{"compound": "V_O carrying 2 extra H atoms near the amorphous HfO2/single-layer MoS2 interface", "system": "1.1 Å from interface 1 on the amorphous HfO2 side", "method": "HSE06+D3(BJ)", "remark": "one site in one model; the defect moves or rebonds away from this site; a lower structure may be missing; the passivant doesn't stay bonded at the defect; not checked against measurements", "binding energy (positive if bound) relative to 2 separate atoms of interstitial H 5.4 Å into the amorphous HfO2 (Fermi level at the VBM of monolayer MoS2) [eV]": -1.21, "binding energy (positive if bound) relative to 2 separate atoms of interstitial H 5.4 Å into the amorphous HfO2 (Fermi level at mid-gap of monolayer MoS2) [eV]": -1.21, "binding energy (positive if bound) relative to 2 separate atoms of interstitial H 5.4 Å into the amorphous HfO2 (Fermi level at the CBM of monolayer MoS2) [eV]": -1.21}
{"compound": "monoclinic HfO2", "space_group": "P21/c", "system": "Sn on Hf's site next to interstitial Cu, charge 0, spin 1/2, about C1 symmetry, nucleus: Sn with 5 O at 2.03 to 2.21 Å and 1 Cu at 2.45 Å, part of the defect and with the most spin", "method": "r2SCAN on HSE06 geometries", "remark": "this charge is never the stable one; the isotropic part lacks core polarization", "a_iso(¹¹⁹Sn) [MHz]": -20690, "anisotropic part (A∥ − a)/2 of the ¹¹⁹Sn hyperfine interaction [MHz]": -119}
{"compound": "transition state for gas-phase ligand exchange between GaH(CH3)2 and AlH3 to give GaH2(CH3) and AlH2(CH3)", "system": "singlet pathway, elementary step 2 of 2", "method": "ωB97X-D3(BJ)", "distance between the Ga and C atoms whose bond is broken in the reaction [Å]": 3.15, "MBO of the Ga–C bond that breaks in the reaction": 0.06, "distance between the Al and H atoms whose bond is broken in the reaction [Å]": 1.87, "MBO of the Al–H bond that breaks in the reaction": 0.29, "gallium–hydrogen distance for the bond that the reaction forms [Å]": 1.64, "Ga-H Mayer bond order (bond formed by the reaction)": 0.64}
{"compound": "surface reaction Al(CH3)2ClF(ads) + RuF4(ads) → Ru(CH3)F4(ads) + Al(CH3)ClF(ads) on Al/Ru-terminated RuAl(110)", "method": "harmonic transition-state theory on r2SCAN+rVV10//rev-vdW-DF2", "remark": "the same calculation in rev-vdW-DF2 missed its lab check on barriers; only an estimate, as no saddle converged; the slab's lower magnetic state isn't used; further bonds break past the saddle", "log10 of the reverse reaction rate per site in s⁻¹ at unit coverages and 300 °C": 2.1}
{"compound": "amorphous In-Zn oxide (In:Zn = 1:3)", "system": "Zn atom (bonded to 4 O; 2.46 Å from the defect) at an O vacancy with one H 3.0 Å away (charge -1; as H on metal; the missing O was bonded to 1 In and 3 Zn; the metals nearest to the vacant site are Zn at 1.4 Å, Zn at 1.5 Å, In at 2.1 Å, Zn at 2.5 Å and Zn at 3.2 Å)", "method": "r2SCAN", "remark": "such values missed their lab check; a learned potential made the glass; it may ionize in a larger cell; metals trap two of the electrons, and in HSE06 such forms are almost never as stable as charge +1; the sign means little, as η is near 1", "⁶⁷Zn quadrupolar coupling constant C_Q [MHz]": -23.8, "asymmetry ηQ of the quadrupole coupling tensor": 0.97}
{"compound": "Mo1 S2", "system": "primary knock-on molybdenum atom, 2H structure, 6-fold S coordination, 150 atoms per simulation cell, 0 K, r2SCAN+rVV10 lattice, initial velocity ≈3° from [-1010] and 38° from one of the atom's outgoing bond vectors, along a line missing the S 1.9 Å ahead by 1.5 Å, single 42.8 eV recoil event", "method": "r2SCAN molecular dynamics", "E_pot(t = 765.1 fs) − E_pot(perfect crystal) [eV]": 21.85, "E_pot(t = 1147.15 fs) − E_pot(perfect crystal) [eV]": 16.44}
{"compound": "monoclinic ZrO2", "space_group": "P21/c", "system": "Pt_Zr defect, charge -3, spin 1/2, about C1 symmetry, nucleus: O with 3 Zr at 2.03 to 2.25 Å, 5.02 Å from the atom with the most spin", "method": "HSE06", "remark": "this charge is never the stable one", "¹⁷O principal hyperfine coupling constant (smallest in magnitude) [MHz]": -1.29, "¹⁷O principal hyperfine coupling constant (middle by magnitude) [MHz]": -1.33, "principal component of A(¹⁷O) with the largest absolute value [MHz]": -4.02, "core spin-polarisation contribution to A_iso(¹⁷O) [MHz]": 0.64}
{"compound": "reaction Ir(MeCp)(chd)* → Ir(cyclo[C(CH2)CHCHCHCH])(chd)* + H* on Ir(211) precovered with 5.5 H per nm²", "system": "1.82 nm² cell, chd: 1,3-cyclohexadiene", "method": "rev-vdW-DF2", "remark": "this method missed its lab check on clean surfaces' barriers; an adsorbate's ring lies on the surface, and has nearly left its metal", "ETS − EIS, with the adsorbed reactant as initial state [eV]": 0.58}